Calculations on the molybdenum chromium carbide Mo3CrC3 [Pmm2] with DFT (r2SCAN) yield a density of 8.34 g/cm³, an energy above competing phases of 51 meV/atom, a cohesive energy of 6.26 eV/atom and a states at Fermi level of 0.24 per eV per atom.

Calculations on the iridium vanadium oxide IrV2O6 [P4_2/mnm] with DFT (r2SCAN) yield a density of 7.18 g/cm³, an energy above competing phases of 31 meV/atom, a cohesive energy of 5.78 eV/atom and a states at Fermi level of 0.11 per eV per atom.

With PBEsol+DMFT at 600 K with a fixed double counting, we obtain for HoFe4Al8 [I4/mmm] (remark: 4f levels left out) a magnetic ions' share of the states at the poorer edge of the gap by DMFT, taken as 0 if there is no gap or a wide band sets it of 0.00 %.

Calculations on NiTeSe5 [Immm] with r2SCAN+rVV10 yield a density of 6.23 g/cm³, an energy above competing phases of 174 meV/atom, a cohesive energy of 2.97 eV/atom and a states at Fermi level of 0.37 per eV per atom.

Calculations on Mn3Fe9O16 [P-4m2] with r2SCAN+U yield a density of 4.95 g/cm³ and an energy above competing phases of 4 meV/atom.

Calculations on the iron nickel silicide FeNiSi [Pnma] with DFT-PBEsol (remark: the magnetic order is undecided) yield a magnetic moment of 0.00 μB/atom.

Calculations on SiTeSe [P2_1/c] with r2SCAN+rVV10 yield a formation energy of -0.28 eV/atom.

With DFT (r2SCAN), we obtain for MnScN2 [I41/amd] a formation energy of -1.34 eV/atom.

With DFT (r2SCAN), we obtain for the calcium scandium oxide CaSc2O3 [P-3m1] a shear modulus of 104 GPa and a Young's modulus of 257 GPa.

Calculations on Mn3SiB [P-6m2] with DFT (r2SCAN) yield a magnetic moment of 0.00 μB/atom.

With r2SCAN+U+rVV10, we obtain for SnV2O5 [P21/c] a density of 5.79 g/cm³ and an energy above competing phases of 11 meV/atom.

With r2SCAN+rVV10, we obtain for the (10-3) surface of HgZn2In4Se9 [C2] a surface energy of 0.57 J/m2.

With DFT (r2SCAN), we obtain for U2CoIr3 intermetallic [P6_3/mmc] a largest atomic moment of 1.95 μB, a magnetisation of 0.22 T, a size of the spin polarisation at Fermi level of 53 % and a lead of parallel spins over the best other order of -21 meV per magnetic atom.

Calculations on the nickel copper gold selenide NiCuAuSe [Immm] with r2SCAN+rVV10 yield a volume of 15.2 Å³/atom.

With r2SCAN+rVV10, we obtain for Ge2Bi5 [C2/m] a volume of 30.7 Å³/atom.

Calculations on a (112) slab of manganese iron silicide MnFeSi [Pnma] with DFT (r2SCAN) yield a surface energy of 1.95 J/m2.

With DFT (r2SCAN), we obtain for YCu2 intermetallic [Imma] (spin-paired calculation) a formation energy of -0.25 eV/atom.

With DFT (r2SCAN), we obtain for HfFeNi4 [F-43m] a largest atomic moment of 3.23 μB, a magnetisation of 0.65 T, a size of the spin polarisation at Fermi level of 17 % and a lead of parallel spins over the best other order of 153 meV per magnetic atom.

Calculations on thiogallate-type cadmium thioaluminate with r2SCANh yield a formation energy of -1.20 eV/atom.

Calculations on CuRu2OI6 [Cm] with r2SCAN+rVV10 (remark: the magnetic order is undecided) yield a magnetic moment of 0.10 μB/atom.

With hybrid DFT (HSE06), we obtain for Rb2MnBrCl6 [C2/m] (remark: the magnetic order is undecided) a largest atomic moment of 3.69 μB, a magnetisation of 0.00 T and a lead of parallel spins over the best other order of -1 meV per magnetic atom.

With r2SCAN+rVV10, we obtain for the (40-1) surface of TaOI2Br [C2/m] a surface energy of 0.16 J/m2.

With DFT (r2SCAN), we obtain for BaMn2Cu3GeAs2 [P4mm] a shear modulus of 26 GPa and a Young's modulus of 69 GPa.

Calculations on tellurium disulfide [P-3m1] with r2SCAN+D4 yield a volume of 24.7 Å³/atom.

Calculations on trititanium pentoxide [P-1] with r2SCAN+U yield a shear modulus of 83 GPa and a Young's modulus of 217 GPa.

Calculations on TiRuS3 [R-3] with r2SCAN+rVV10 yield a density of 4.95 g/cm³, an energy above competing phases of 25 meV/atom and a cohesive energy of 5.31 eV/atom.

Calculations on Hf2NbFe [R-3m] with DFT (r2SCAN) yield a magnetic moment of 0.00 μB/atom.

Calculations on the chromium oxide Cr5O12 [Pbcn] with r2SCAN+U yield a formation energy of -1.84 eV/atom. Experiment gives it a formation enthalpy of -2935.1 kJ/mol, or -1.7894 eV/atom (298 K).

With DFT (r2SCAN), we obtain for the calcium gallium tin nitride Ca2GaSnN3 [P2_1/m] a magnetic moment of 0.00 μB/atom.

With OFR2, we obtain for Ti3V2Os3 intermetallic [R-3m] a largest atomic moment of 0.86 μB, a magnetisation of 0.00 T, a size of the spin polarisation at Fermi level of 0.00 % and a lead of parallel spins over the best other order of -106 meV per magnetic atom.

Calculations on the magnesium tin phosphide MgSnP2 [Pna2_1] with hybrid DFT (HSE06) yield a calculated band gap of 2.19 eV.

With r2SCAN+U, we obtain for SrFe2SiO5 [P2_1/m] a formation energy of -2.45 eV/atom.